Calculated properties

Crystal & Space group & Theory & Elastic constant C44 [GPa] & Poisson's ratio (Hill average) & Longitudinal speed of sound in a polycrystal [km/s] & Transverse speed of sound in a polycrystal [km/s] & Elastic Debye temperature [K] \\
\hline
hexagonal BaNiCuSi & P$\bar{6}$m2 & PET-OMat-S (machine-learned potential) & 8.66 & 0.335 & 4.112 & 2.051 & 249.0 \\
hexagonal Ti$_{4}$Al$_{3}$ & P6/mmm & MACE-MPA-0 (machine-learned potential) & 52.94 & 0.301 & 7.097 & 3.785 & 495.3 \\
tetragonal BaRu$_{2}$AsP & I4mm & PET-OMAD-S (machine-learned potential) & 37.38 & 0.267 & 4.443 & 2.503 & 305.4 \\
LaRu2SiAs & I4mm & PET-OMAD-S (machine-learned potential) & 75.19 & 0.266 & 5.215 & 2.943 & 373.5 \\